DFT results

We ran r2SCAN on CuGeP<sub>3</sub>Si (Cm) and found that its interband ε2 (3 eV) is 18 and its interband ε2 (5 eV) is 15.
When Ti2NbMo (F-43m) is calculated with r2SCAN, the interband ε2 (0.5 eV) is 45, the interband ε2 (0.75 eV) is 41, the interband ε2 (1 eV) is 30, the interband ε2 (1.25 eV) is 27, the interband ε2 (1.5 eV) is 24 and the interband ε2 (2 eV) is 21.
When ZrAu (P4/nmm) is calculated with r2SCAN, the interband ε2 (3 eV) is 16 and the interband ε2 (5 eV) is 9.6.
When InLaPtRh (P-3m1) is calculated with r2SCAN, the interband ε2 (0.5 eV) is 73, the interband ε2 (0.75 eV) is 59, the interband ε2 (1 eV) is 39, the interband ε2 (1.25 eV) is 27, the interband ε2 (1.5 eV) is 19 and the interband ε2 (2 eV) is 15.
When CuLa<sub>2</sub>P<sub>3</sub>Rh<sub>4</sub> (P-4m2) is calculated with r2SCAN, the interband ε2 (3 eV) is 13 and the interband ε2 (5 eV) is 8.3.
When Au<sub>4</sub>Cu<sub>5</sub>Zn<sub>2</sub> (P2/m) is calculated with r2SCAN, the interband ε2 (3 eV) is 9.1 and the interband ε2 (5 eV) is 5.0.
We ran r2SCAN on N<sub>2</sub>NbZr (Pbcm) and found that its interband ε2 (0.5 eV) is 25, its interband ε2 (0.75 eV) is 21, its interband ε2 (1 eV) is 13, its interband ε2 (1.25 eV) is 9.7, its interband ε2 (1.5 eV) is 9.1 and its interband ε2 (2 eV) is 10.
When CuPt<sub>2</sub>Ti<sub>2</sub> (P4/mbm) is calculated with r2SCAN, the interband ε2 (3 eV) is 13 and the interband ε2 (5 eV) is 12.
When ScSn<sub>2</sub>Zn (P4/mmm) is calculated with r2SCAN, the interband ε2 (3 eV) is 15 and the interband ε2 (5 eV) is 7.3.
We ran r2SCAN on FeNb<sub>4</sub>P (P4/mcc) and found that its interband ε2 (3 eV) is 19 and its interband ε2 (5 eV) is 12.
We ran r2SCAN on AgPd<sub>2</sub>Pt<sub>3</sub> (P4/mmm) and found that its interband ε2 (0.5 eV) is 133, its interband ε2 (0.75 eV) is 72, its interband ε2 (1 eV) is 48, its interband ε2 (1.25 eV) is 37, its interband ε2 (1.5 eV) is 30 and its interband ε2 (2 eV) is 20.
When PSc<sub>4</sub>Te<sub>3</sub> (Cmmm) is calculated with r2SCAN, the interband ε2 (3 eV) is 5.7 and the interband ε2 (5 eV) is 8.5.
We ran r2SCAN on BaLaPd<sub>2</sub> (P2<sub>1</sub>/m) and found that its interband ε2 (0.5 eV) is 31, its interband ε2 (0.75 eV) is 19, its interband ε2 (1 eV) is 14, its interband ε2 (1.25 eV) is 19, its interband ε2 (1.5 eV) is 15 and its interband ε2 (2 eV) is 13.
We ran r2SCAN on hafnium diphosphide (Pnma) and found that its interband ε2 (3 eV) is 20 and its interband ε2 (5 eV) is 15.
When Sn4Sb3 (R-3m) is calculated with r2SCAN+rVV10, the interband ε2 (0.5 eV) is 42, the interband ε2 (0.75 eV) is 88, the interband ε2 (1 eV) is 154, the interband ε2 (1.25 eV) is 92, the interband ε2 (1.5 eV) is 55 and the interband ε2 (2 eV) is 28.
When Pd<sub>2</sub>Zn<sub>3</sub>Zr (P4mm) is calculated with r2SCAN, the interband ε2 (3 eV) is 9.1 and the interband ε2 (5 eV) is 6.9.
When Ag<sub>3</sub>Pd<sub>4</sub>Pt (C2/m) is calculated with r2SCAN, the interband ε2 (0.5 eV) is 64, the interband ε2 (0.75 eV) is 42, the interband ε2 (1 eV) is 34, the interband ε2 (1.25 eV) is 28, the interband ε2 (1.5 eV) is 23 and the interband ε2 (2 eV) is 16.
We ran r2SCAN on BiS<sub>2</sub>Zr (R-3m) and found that its interband ε2 (0.5 eV) is 23, its interband ε2 (0.75 eV) is 26, its interband ε2 (1 eV) is 13, its interband ε2 (1.25 eV) is 9.6, its interband ε2 (1.5 eV) is 6.2 and its interband ε2 (2 eV) is 5.4.
When Au<sub>2</sub>Si<sub>2</sub>Y (P4/nmm) is calculated with r2SCAN, the interband ε2 (0.5 eV) is 35, the interband ε2 (0.75 eV) is 22, the interband ε2 (1 eV) is 22, the interband ε2 (1.25 eV) is 23, the interband ε2 (1.5 eV) is 21 and the interband ε2 (2 eV) is 27.
We ran r2SCAN on Ga<sub>5</sub>Rh<sub>6</sub>Zr (Cmmm) and found that its interband ε2 (0.5 eV) is 34, its interband ε2 (0.75 eV) is 24, its interband ε2 (1 eV) is 27, its interband ε2 (1.25 eV) is 24, its interband ε2 (1.5 eV) is 20 and its interband ε2 (2 eV) is 17.
When Al<sub>3</sub>Mg<sub>2</sub>Ni<sub>2</sub> (C2/m) is calculated with r2SCAN, the interband ε2 (3 eV) is 18 and the interband ε2 (5 eV) is 5.9.
We ran r2SCAN on BaCd<sub>2</sub>Ge<sub>2</sub> (I4/mmm) and found that its interband ε2 (3 eV) is 16 and its interband ε2 (5 eV) is 6.6.
We ran r2SCAN on CaIrP (I4<sub>1</sub>md) and found that its interband ε2 (0.5 eV) is 49, its interband ε2 (0.75 eV) is 42, its interband ε2 (1 eV) is 26, its interband ε2 (1.25 eV) is 25, its interband ε2 (1.5 eV) is 23 and its interband ε2 (2 eV) is 13.
We ran r2SCAN on CuPd<sub>4</sub>Sn<sub>2</sub>Sr (R-3m) and found that its interband ε2 (3 eV) is 6.6 and its interband ε2 (5 eV) is 4.8.